Calculated properties

crystal & symmetry & system & method & mean transverse strain [%] \\
\hline
LiFeP & P4/nmm & under uniaxial strain of -1.5% in the [001] direction & DFT-r2SCAN & 0.279 \\
alpha-bismuth ferrite & - & under uniaxial strain of -2% in the [0001] direction & DFT-PBEsol & 0.361 \\
Ga₃Al₃N₅P & P3m1 & under uniaxial strain of -0.5% in the [11̄00] direction & DFT-PBE & 0.114 \\
GaAlO3 & R3c & -1.5% uniaxial strain along [0001] & DFT-PBEsol & 0.318 \\
IrO2 & P42/mnm & -3% uniaxial strain along [001] & DFT-PBEsol & 1.150 \\
ordered W₀.₅Mo₀.₅Co₃ & P6̄m2 & under uniaxial strain of -2% in the [112̄0] direction & DFT-PBE & 0.524 \\
TaNbN & P3m1 & under uniaxial strain of +1% in the [0001] direction & DFT-PBEsol & -0.331 \\
B₂NAs & P4̄m2 & under uniaxial strain of -1% in the [001] direction & DFT-PBE & 0.216 \\
Al₄TiC₄ & P3̄m1 & under uniaxial strain of +1% in the [11̄00] direction & DFT-PBE & -0.259 \\
EuMnCoAs2 & I-4m2 & +2.4% uniaxial strain along [110] & DFT-PBEsol & -0.815 \\
Y₃Pd₄ & R3̄ & under uniaxial strain of +3% in the [0001] direction & DFT-r2SCAN & -1.039 \\
Ca₂Si₃C & R32 & under uniaxial strain of +1.2% in the [11̄00] direction & DFT-PBE & -0.380 \\
gamma-indium monoselenide & R3m & under uniaxial strain of -0.8% in the [112̄0] direction & PBE+D3(BJ) & 0.216 \\
alpha-zirconium & P6₃/mmc & under uniaxial strain of -1% in the [112̄0] direction & DFT-PBE & 0.287 \\
In₂AlP₃ & P3m1 & under uniaxial strain of +0.8% in the [0001] direction & DFT-PBE & -0.173 \\
KTiPCl & R3m & under uniaxial strain of -1.5% in the [0001] direction & DFT-PBEsol & 0.467 \\
Sn₂PbSi & R3m & under uniaxial strain of +2% in the [0001] direction & DFT-r2SCAN & -0.367 \\
SiO2 & Pna21 & +1.2% uniaxial strain along [001] & DFT-PBEsol & -0.079 \\
La₂Zn₁₇ & R3̄m & under uniaxial strain of +0.75% in the [11̄00] direction & DFT-PBE & -0.164 \\
ordered In₀.₂₅Ga₀.₇₅Te & P3m1 & under uniaxial strain of +2% in the [11̄00] direction & PBE+D3(BJ) & -0.516 \\
ordered PbS₀.₅Se₀.₅ & P4/mmm & under uniaxial strain of -1% in the [001] direction & DFT-PBEsol & 0.093 \\
TiMoAl6 & P4/mmm & +2% uniaxial strain along [001] & DFT-PBE & -0.308 \\
vanadium monoxide & R3̄m & under uniaxial strain of +0.5% in the [0001] direction & DFT-PBE & -0.096 \\
CdGePAs & R3m & under uniaxial strain of -1% in the [0001] direction & DFT-PBEsol & 0.313 \\
ordered Cd₀.₅Zn₀.₅O & R3m & under uniaxial strain of +1% in the [0001] direction & DFT-PBE & -0.365 \\
WNbS3Te & P-6m2 & -0.8% uniaxial strain along [11-20] & PBE+D3(BJ) & 0.183 \\
K₂Ag₂SeTe & P4mm & under uniaxial strain of +2.4% in the [001] direction & DFT-PBEsol & -0.703 \\
shandite-type Pd₃Pb₂S₂ & - & under uniaxial strain of +1% in the [112̄0] direction & DFT-PBEsol & -0.350 \\
potassium niobate & P4mm & under uniaxial strain of -1.5% in the [110] direction & DFT-r2SCAN & 0.591 \\
Sb₂SeTe₂ & R3m & under uniaxial strain of +0.5% in the [11̄00] direction & PBE+D3(BJ) & -0.164 \\
AuZn₂ & I4/mmm & under uniaxial strain of +1.5% in the [110] direction & DFT-PBEsol & -0.441 \\
lanthanum yttrium sulfide & P3m1 & under uniaxial strain of -0.5% in the [112̄0] direction & DFT-PBEsol & 0.244 \\